Relaxed structures from a DFT study of CCHCHCHCC adsorbed on Ir(100)

They can include metastable forms and reference structures, such as a clean host or a free molecule. Learned potentials proposed many of the starting structures, and made any amorphous part.

A slab (C6H3Ir80), relaxed in rev-vdW-DF2 with the first 48 atoms held:
89
Lattice="10.9144 0 0 0 10.9144 0 0 0 25" pbc="T T F"
Ir 0 0 6
Ir 2.729 0 6
Ir 5.457 0 6
Ir 8.186 0 6
Ir 0 2.729 6
Ir 2.729 2.729 6
Ir 5.457 2.729 6
Ir 8.186 2.729 6
Ir 0 5.457 6
Ir 2.729 5.457 6
Ir 5.457 5.457 6
Ir 8.186 5.457 6
Ir 0 8.186 6
Ir 2.729 8.186 6
Ir 5.457 8.186 6
Ir 8.186 8.186 6
Ir 1.364 1.364 7.929
Ir 4.093 1.364 7.929
Ir 6.822 1.364 7.929
Ir 9.55 1.364 7.929
Ir 1.364 4.093 7.929
Ir 4.093 4.093 7.929
Ir 6.822 4.093 7.929
Ir 9.55 4.093 7.929
Ir 1.364 6.822 7.929
Ir 4.093 6.822 7.929
Ir 6.822 6.822 7.929
Ir 9.55 6.822 7.929
Ir 1.364 9.55 7.929
Ir 4.093 9.55 7.929
Ir 6.822 9.55 7.929
Ir 9.55 9.55 7.929
Ir 0 0 9.859
Ir 2.729 0 9.859
Ir 5.457 0 9.859
Ir 8.186 0 9.859
Ir 0 2.729 9.859
Ir 2.729 2.729 9.859
Ir 5.457 2.729 9.859
Ir 8.186 2.729 9.859
Ir 0 5.457 9.859
Ir 2.729 5.457 9.859
Ir 5.457 5.457 9.859
Ir 8.186 5.457 9.859
Ir 0 8.186 9.859
Ir 2.729 8.186 9.859
Ir 5.457 8.186 9.859
Ir 8.186 8.186 9.859
Ir 1.362 1.37 11.814
Ir 4.083 1.376 11.818
Ir 6.813 1.357 11.777
Ir 9.555 1.382 11.809
Ir 1.369 4.096 11.818
Ir 4.105 4.089 11.834
Ir 6.824 4.091 11.827
Ir 9.553 4.099 11.816
Ir 1.361 6.814 11.813
Ir 4.093 6.808 11.827
Ir 6.823 6.828 11.797
Ir 9.552 6.808 11.816
Ir 4.08 9.545 11.802
Ir 6.822 9.546 11.797
Ir 1.353 9.554 11.807
Ir 9.544 9.565 11.822
Ir 0.008 0.011 13.637
Ir 2.71 0.003 13.631
Ir 0.002 2.734 13.639
Ir 2.726 2.731 13.643
Ir 0.004 5.453 13.645
Ir 2.724 5.452 13.649
Ir 0.006 8.187 13.629
Ir 2.688 8.187 13.628
Ir 5.481 2.689 13.72
Ir 8.183 2.718 13.704
Ir 8.187 5.469 13.743
Ir 5.33 8.213 13.714
Ir 8.277 8.22 13.7
Ir 5.42 10.89 13.694
Ir 8.194 10.9 13.699
Ir 5.464 5.469 13.751
C 6.907 1.421 14.727
C 6.839 6.528 14.821
C 6.913 7.916 15.165
C 7.193 0.293 15.61
C 5.984 10.309 15.704
C 5.967 8.82 15.761
H 5.194 10.731 16.342
H 7.951 0.337 16.405
H 5.252 8.388 16.471

A slab (C6H3Ir80), relaxed in rev-vdW-DF2 with the first 48 atoms held:
89
Lattice="10.9144 0 0 0 10.9144 0 0 0 25" pbc="T T F"
Ir 0 0 6
Ir 2.729 0 6
Ir 5.457 0 6
Ir 8.186 0 6
Ir 0 2.729 6
Ir 2.729 2.729 6
Ir 5.457 2.729 6
Ir 8.186 2.729 6
Ir 0 5.457 6
Ir 2.729 5.457 6
Ir 5.457 5.457 6
Ir 8.186 5.457 6
Ir 0 8.186 6
Ir 2.729 8.186 6
Ir 5.457 8.186 6
Ir 8.186 8.186 6
Ir 1.364 1.364 7.929
Ir 4.093 1.364 7.929
Ir 6.822 1.364 7.929
Ir 9.55 1.364 7.929
Ir 1.364 4.093 7.929
Ir 4.093 4.093 7.929
Ir 6.822 4.093 7.929
Ir 9.55 4.093 7.929
Ir 1.364 6.822 7.929
Ir 4.093 6.822 7.929
Ir 6.822 6.822 7.929
Ir 9.55 6.822 7.929
Ir 1.364 9.55 7.929
Ir 4.093 9.55 7.929
Ir 6.822 9.55 7.929
Ir 9.55 9.55 7.929
Ir 0 0 9.859
Ir 2.729 0 9.859
Ir 5.457 0 9.859
Ir 8.186 0 9.859
Ir 0 2.729 9.859
Ir 2.729 2.729 9.859
Ir 5.457 2.729 9.859
Ir 8.186 2.729 9.859
Ir 0 5.457 9.859
Ir 2.729 5.457 9.859
Ir 5.457 5.457 9.859
Ir 8.186 5.457 9.859
Ir 0 8.186 9.859
Ir 2.729 8.186 9.859
Ir 5.457 8.186 9.859
Ir 8.186 8.186 9.859
Ir 1.364 1.365 11.775
Ir 4.098 1.365 11.817
Ir 6.819 1.366 11.821
Ir 9.544 1.368 11.815
Ir 1.365 4.098 11.817
Ir 4.093 4.093 11.82
Ir 6.821 4.094 11.82
Ir 9.55 4.099 11.816
Ir 1.366 6.82 11.821
Ir 4.094 6.821 11.82
Ir 6.82 6.82 11.815
Ir 9.549 6.821 11.814
Ir 1.368 9.544 11.815
Ir 4.099 9.55 11.815
Ir 6.821 9.549 11.814
Ir 9.553 9.553 11.774
Ir 5.462 2.733 13.64
Ir 8.182 2.738 13.634
Ir 2.733 5.462 13.64
Ir 5.461 5.462 13.641
Ir 8.187 5.463 13.638
Ir 10.911 5.459 13.634
Ir 2.738 8.182 13.634
Ir 5.463 8.187 13.638
Ir 5.459 10.911 13.633
Ir 2.717 0.001 13.684
Ir 0 2.718 13.683
Ir 2.739 2.739 13.72
Ir 8.212 8.212 13.681
Ir 10.905 8.173 13.678
Ir 8.172 10.905 13.678
Ir 10.866 10.866 13.77
C 1.526 1.523 14.754
C 9.55 9.551 14.791
C 0.701 0.703 15.509
C 9.527 9.533 16.22
H 8.822 8.831 16.679
C 0.351 0.353 16.795
C 10.293 10.297 17.099
H 0.859 0.857 17.622
H 10.112 10.119 18.162

A slab (C6H3Ir80), relaxed in rev-vdW-DF2 with the first 48 atoms held:
89
Lattice="10.9144 0 0 0 10.9144 0 0 0 25" pbc="T T F"
Ir 0 0 6
Ir 2.729 0 6
Ir 5.457 0 6
Ir 8.186 0 6
Ir 0 2.729 6
Ir 2.729 2.729 6
Ir 5.457 2.729 6
Ir 8.186 2.729 6
Ir 0 5.457 6
Ir 2.729 5.457 6
Ir 5.457 5.457 6
Ir 8.186 5.457 6
Ir 0 8.186 6
Ir 2.729 8.186 6
Ir 5.457 8.186 6
Ir 8.186 8.186 6
Ir 1.364 1.364 7.929
Ir 4.093 1.364 7.929
Ir 6.822 1.364 7.929
Ir 9.55 1.364 7.929
Ir 1.364 4.093 7.929
Ir 4.093 4.093 7.929
Ir 6.822 4.093 7.929
Ir 9.55 4.093 7.929
Ir 1.364 6.822 7.929
Ir 4.093 6.822 7.929
Ir 6.822 6.822 7.929
Ir 9.55 6.822 7.929
Ir 1.364 9.55 7.929
Ir 4.093 9.55 7.929
Ir 6.822 9.55 7.929
Ir 9.55 9.55 7.929
Ir 0 0 9.859
Ir 2.729 0 9.859
Ir 5.457 0 9.859
Ir 8.186 0 9.859
Ir 0 2.729 9.859
Ir 2.729 2.729 9.859
Ir 5.457 2.729 9.859
Ir 8.186 2.729 9.859
Ir 0 5.457 9.859
Ir 2.729 5.457 9.859
Ir 5.457 5.457 9.859
Ir 8.186 5.457 9.859
Ir 0 8.186 9.859
Ir 2.729 8.186 9.859
Ir 5.457 8.186 9.859
Ir 8.186 8.186 9.859
Ir 1.369 1.369 11.809
Ir 4.091 1.365 11.805
Ir 6.822 1.367 11.803
Ir 9.549 1.377 11.808
Ir 1.369 4.09 11.801
Ir 4.089 4.099 11.813
Ir 6.811 4.083 11.795
Ir 9.554 4.089 11.81
Ir 1.347 6.825 11.835
Ir 4.089 6.819 11.82
Ir 6.83 6.811 11.821
Ir 9.556 6.838 11.815
Ir 1.37 9.546 11.816
Ir 4.092 9.542 11.813
Ir 6.827 9.54 11.815
Ir 9.552 9.558 11.829
Ir 2.765 0.011 13.636
Ir 5.463 -0.001 13.632
Ir 8.165 0.021 13.628
Ir 0.005 2.732 13.632
Ir 2.731 2.735 13.633
Ir 5.452 2.722 13.63
Ir 8.178 2.717 13.63
Ir 5.454 5.449 13.634
Ir 2.724 5.451 13.637
Ir 2.745 8.183 13.639
Ir 5.453 8.185 13.634
Ir 0.031 0.054 13.683
Ir 8.137 5.416 13.729
Ir 0.012 5.472 13.723
Ir 8.155 8.214 13.71
Ir 0.046 8.246 13.957
C 9.475 6.251 14.844
C 0.222 9.773 15.195
C 9.696 7.522 15.406
C 10.891 9.964 16.549
C 9.439 7.984 16.706
H 0.353 10.874 17.024
H 8.769 7.38 17.324
C 10.036 9.116 17.259
H 9.786 9.382 18.288

A slab (C6H3Ir80), relaxed in rev-vdW-DF2 with the first 48 atoms held:
89
Lattice="10.9144 0 0 0 10.9144 0 0 0 25" pbc="T T F"
Ir 0 0 6
Ir 2.729 0 6
Ir 5.457 0 6
Ir 8.186 0 6
Ir 0 2.729 6
Ir 2.729 2.729 6
Ir 5.457 2.729 6
Ir 8.186 2.729 6
Ir 0 5.457 6
Ir 2.729 5.457 6
Ir 5.457 5.457 6
Ir 8.186 5.457 6
Ir 0 8.186 6
Ir 2.729 8.186 6
Ir 5.457 8.186 6
Ir 8.186 8.186 6
Ir 1.364 1.364 7.929
Ir 4.093 1.364 7.929
Ir 6.822 1.364 7.929
Ir 9.55 1.364 7.929
Ir 1.364 4.093 7.929
Ir 4.093 4.093 7.929
Ir 6.822 4.093 7.929
Ir 9.55 4.093 7.929
Ir 1.364 6.822 7.929
Ir 4.093 6.822 7.929
Ir 6.822 6.822 7.929
Ir 9.55 6.822 7.929
Ir 1.364 9.55 7.929
Ir 4.093 9.55 7.929
Ir 6.822 9.55 7.929
Ir 9.55 9.55 7.929
Ir 0 0 9.859
Ir 2.729 0 9.859
Ir 5.457 0 9.859
Ir 8.186 0 9.859
Ir 0 2.729 9.859
Ir 2.729 2.729 9.859
Ir 5.457 2.729 9.859
Ir 8.186 2.729 9.859
Ir 0 5.457 9.859
Ir 2.729 5.457 9.859
Ir 5.457 5.457 9.859
Ir 8.186 5.457 9.859
Ir 0 8.186 9.859
Ir 2.729 8.186 9.859
Ir 5.457 8.186 9.859
Ir 8.186 8.186 9.859
Ir 1.366 1.371 11.817
Ir 4.088 1.359 11.841
Ir 6.813 1.363 11.818
Ir 9.547 1.366 11.812
Ir 1.364 4.099 11.832
Ir 4.1 4.089 11.825
Ir 6.822 4.09 11.808
Ir 9.547 4.091 11.817
Ir 1.356 6.82 11.8
Ir 4.097 6.816 11.784
Ir 6.832 6.822 11.815
Ir 9.554 6.83 11.829
Ir 1.352 9.554 11.763
Ir 4.108 9.555 11.81
Ir 6.83 9.554 11.811
Ir 9.542 9.556 11.812
Ir 8.188 0.002 13.636
Ir 2.724 2.737 13.642
Ir 5.466 2.726 13.644
Ir 8.185 2.724 13.638
Ir 10.908 2.72 13.635
Ir 8.187 5.449 13.639
Ir 10.903 5.452 13.632
Ir 8.175 8.195 13.637
Ir 5.47 10.909 13.644
Ir 2.712 0 13.678
Ir 5.48 5.429 13.743
Ir 2.697 5.475 13.699
Ir 5.439 8.169 13.721
Ir 10.867 8.169 13.748
Ir 2.706 8.254 13.696
Ir 0.026 10.906 13.679
C 1.313 9.474 14.717
C 4.475 6.732 14.825
C 3.153 6.995 15.258
C 0.722 8.831 15.868
H 10.798 9.352 16.343
C 2.425 7.025 16.477
C 1.298 7.789 16.686
H 2.775 6.382 17.291
H 0.772 7.625 17.631
